Computed values

According to r2SCAN+rVV10//rev-vdW-DF2, N₂H₄* → 2 NH₂* over ruthenium(101̄5) bearing 1.8 (EtCp) per nm² (simulation cell of 1.69 nm² in the surface plane) (remark: not checked against measurements) has a reaction energy E_rxn, non-interacting separate adsorbates of -2.93 eV.